{"compound": "VW3Se5Te3", "space_group": "P3m1", "method": "optB88-vdW", "remark": "doubtful: it includes the strain energy of another functional's geometry", "formation energy from the elements [eV atom⁻¹]": -0.23}
{"compound": "Fr3RbAu4", "space_group": "Pmmm", "method": "r²SCAN", "formation energy from the elements [eV atom⁻¹]": -0.30}